{"formula": "YPd8Cu4", "sg": "I4/mmm, No. 139", "xc": "DFT (r2SCAN)", "shortest Cu–Cu distance [angstrom]": 2.48, "NN Pd–Cu separation [angstrom]": 2.55, "NN Y–Pd separation [angstrom]": 3.06}
{"formula": "Ag3HfF7", "sg": "Cm, No. 8", "xc": "hybrid DFT (HSE06)", "theoretical smallest direct band-gap energy Eg,dir [eV]": 3.49, "bandgap calculated with spin–orbit coupling (SOC) [eV]": 3.39, "theoretical smallest direct gap including spin–orbit coupling (SOC) [eV]": 3.43}
{"formula": "LaCoSi2", "sg": "R-3m", "xc": "DFT (r2SCAN)", "B0 [GPa]": 122}
{"formula": "Eu3BiO7", "sg": "P-1, No. 2", "xc": "r²SCAN shifted to the HSE06 gap", "refractive index at 589 nm at 9° to the c axis": 2.26, "RI (λ = 589 nm, close to the ac-plane normal)": 2.36, "n (λ = 589 nm, E at 11° to a)": 2.38}
{"formula": "ScVCo", "sg": "Imma, No. 74", "xc": "DFT (r2SCAN)", "imaginary dielectric function ε2 (interband only) at 0.5 eV": 55, "imaginary dielectric function ε2 (interband only) at 0.75 eV": 54, "imaginary dielectric function ε2 (interband only) at 1 eV": 43, "imaginary dielectric function ε2 (interband only) at 1.25 eV": 41, "imaginary dielectric function ε2 (interband only) at 1.5 eV": 37, "imaginary dielectric function ε2 (interband only) at 2 eV": 27}
{"formula": "Pb5AuCl12", "sg": "C2/m, No. 12", "xc": "r²SCAN+rVV10", "NN Au–Cl separation [angstrom]": 2.45, "NN Pb–Cl separation [angstrom]": 2.75}
{"formula": "RbSi2O4(OH)", "sg": "Pna21, No. 33", "xc": "r²SCAN shifted to the HSE06 gap", "direct absorption onset at α = 1 μm⁻¹ [eV]": 7.12, "theoretical optical absorption onset relative to Eg [eV]": 0.40, "direct absorption onset at α = 10 μm⁻¹ [eV]": 8.69, "absorption coefficient at 589 nm from direct transitions [per μm]": 0.00, "ideal PCE at 0.5 μm absorber thickness (direct transitions only) [%]": 0.0}
{"formula": "Co3Al3Si4", "sg": "Im-3m, No. 229", "xc": "DFT (r2SCAN)", "formation energy from the elements [eV atom⁻¹]": -0.35}
{"formula": "Y3Sc", "sg": "Imm2, No. 44", "xc": "DFT (r2SCAN)", "stiffness matrix element C11 [GPa]": 84.8, "stiffness matrix element C12 [GPa]": 17.0, "stiffness matrix element C13 [GPa]": 32.5, "stiffness matrix element C22 [GPa]": 84.0, "stiffness matrix element C23 [GPa]": 18.9, "stiffness matrix element C33 [GPa]": 84.7}
{"formula": "ScCu3Ga2", "sg": "P63/mmc, No. 194", "xc": "DFT (r2SCAN)", "stiffness matrix element C11 [GPa]": 207, "stiffness matrix element C12 [GPa]": 105, "stiffness matrix element C13 [GPa]": 68.6, "stiffness matrix element C33 [GPa]": 178, "stiffness matrix element C44 [GPa]": 54.4}
{"formula": "Pd3Ag8", "sg": "C2/m, No. 12", "xc": "DFT (r2SCAN)", "average partial charge on palladium by Bader partitioning [e]": -0.20, "average partial charge on silver by Bader partitioning [e]": 0.08}
{"formula": "Mn2VO3(PO4)", "sg": "Cm, No. 8", "xc": "r²SCAN+U shifted to the HSE06 gap", "long-wavelength index of refraction": 2.05, "ε_inf": 4.19, "real refractive index (589 nm)": 2.21, "Δn (long-wavelength limit)": 0.149, "Δn(589 nm)": 0.236, "direct absorption onset at α = 1 μm⁻¹ [eV]": 2.60}
{"formula": "K3AsS3", "sg": "P213", "xc": "r²SCAN+rVV10", "energy offset between the first and second valence bands [eV]": 0.00}
{"formula": "Sc2As", "sg": "Pnma, No. 62", "xc": "DFT (r2SCAN)", "V/N [Å^3/atom]": 20.0}
{"formula": "C26H36N4O6", "sg": "P-1, No. 2", "xc": "r²SCAN+rVV10", "me*[100] [m₀]": 2.1, "effective electron mass at 8° to the b* axis [m₀]": 25}
{"formula": "Y6As2Te3S", "sg": "C2/m", "xc": "r²SCAN+rVV10", "λ at the reflectance dip [nm]": 480, "reflectivity at the dip wavelength [%]": 24}
{"formula": "KInW2O8", "sg": "P-3m1", "xc": "r²SCAN shifted to the HSE06 gap", "refractive index for 589 nm light polarised normal to the c axis": 1.76, "real part of the refractive index for E ∥ c at 589 nm": 1.81}
{"formula": "ScZrRuAl", "sg": "P4mm, No. 99", "xc": "DFT (r2SCAN)", "formation energy from the elements [eV atom⁻¹]": -0.61}
{"formula": "RbGeI3", "sg": "Pnma, No. 62", "xc": "r²SCAN+SOC", "spin splitting of the valence band [meV]": 0.00, "valence-band spin-splitting constant [eV Å]": 0.00, "magnitude of the conduction-band spin splitting [meV]": 0.00, "spin-splitting strength α in the conduction band [eV Å]": 0.00}
{"formula": "RbCmPo2", "sg": "R-3m, No. 166", "xc": "hybrid DFT (HSE06)", "theoretical smallest direct band-gap energy Eg,dir [eV]": 1.75}
{"formula": "Na2MnCl4", "sg": "Cmmm, No. 65", "measured": "Na2MnCl4 (Sr2PbO4 type, Pbam): density 2.53 g/cm³ (single crystal, flotation in toluene)", "xc": "r²SCAN+U+rVV10", "energy above the convex hull [meV/atom]": 2, "calculated density [g/cm³]": 2.44}
{"formula": "Y3ZnAl3Si2", "sg": "P-62m, No. 189", "xc": "DFT (r2SCAN)", "ħω_p [eV]": 3.03, "root-mean-square Fermi velocity [×10⁵ m/s]": 4.18, "ρ0 × λ [×10⁻¹⁶ Ω m²]": 24.6, "plasma frequency along the direction where it is lowest [eV]": 2.66, "maximum Drude plasma frequency [eV]": 3.19, "best-axis ρλ [×10⁻¹⁶ Ω m²]": 22.6}
{"formula": "SrCuAs2", "sg": "I4/mmm, No. 139", "xc": "DFT (r2SCAN)", "orbital-resolved DOS at EF for Sr 4d (eV⁻¹ per Sr atom)": 0.25, "orbital-resolved DOS at EF for Cu 3d (eV⁻¹ per Cu atom)": 0.38, "orbital-resolved DOS at EF for As 4s (eV⁻¹ per As atom)": 0.027, "orbital-resolved DOS at EF for As 4p (eV⁻¹ per As atom)": 0.64}
{"formula": "NbFeNi2", "sg": "P4/mmm, No. 123", "xc": "DFT (r2SCAN)", "V/N [Å^3/atom]": 12.3}
{"formula": "La6Ru2Ga", "sg": "C2/m, No. 12", "xc": "DFT (r2SCAN)", "unscreened Drude plasma energy [eV]": 3.11, "lowest principal unscreened plasma frequency [eV]": 2.91, "lowest plasmon frequency [eV]": 11.40, "solar absorptance of an opaque sample [%]": 39, "daylight transmission at 10 nm thickness [%]": 18, "hyperbolic bandwidth [eV]": 0.00}
{"formula": "V3Sn", "sg": "Pm-3n, No. 223", "xc": "DFT (r2SCAN)", "B0 [GPa]": 117}
{"formula": "Ba3MgPt2O9", "sg": "P63/mmc, No. 194", "xc": "DFT (r2SCAN)", "V/N [Å^3/atom]": 13.8}
{"formula": "La3Rh2PdIn3", "sg": "P-62m, No. 189", "xc": "DFT (r2SCAN)", "unscreened Drude plasma energy [eV]": 3.32, "lowest principal unscreened plasma frequency [eV]": 2.56, "lowest plasmon frequency [eV]": 11.99, "−ε′/ε″ (633 nm)": 0.03, "solar absorptance of an opaque sample [%]": 43, "daylight transmission at 10 nm thickness [%]": 26}
{"formula": "La2Ni4ZnSi3", "sg": "P-4m2, No. 115", "xc": "DFT (r2SCAN)", "orbital-resolved DOS at EF for La 5d (eV⁻¹ per La atom)": 0.62, "orbital-resolved DOS at EF for La 4f (eV⁻¹ per La atom)": 0.075, "orbital-resolved DOS at EF for Ni 3d (eV⁻¹ per Ni atom)": 0.54, "orbital-resolved DOS at EF for Zn 3d (eV⁻¹ per Zn atom)": 0.013, "orbital-resolved DOS at EF for Si 3p (eV⁻¹ per Si atom)": 0.43}
{"formula": "Pd14ZnAl", "sg": "P4/mmm, No. 123", "xc": "DFT (r2SCAN)", "average partial charge on palladium by Bader partitioning [e]": -0.17, "average partial charge on zinc by Bader partitioning [e]": 0.59, "average partial charge on aluminum by Bader partitioning [e]": 1.85}
{"formula": "SrAl4Se7", "sg": "Pmn21, No. 31", "xc": "r²SCAN+SOC", "spin splitting of the valence band [meV]": 25, "magnitude of the conduction-band spin splitting [meV]": 0.00}
{"formula": "TiVW2", "sg": "F-43m, No. 216", "xc": "DFT (r2SCAN)", "magnetic moment [Bohr magnetons per atom]": 0.00}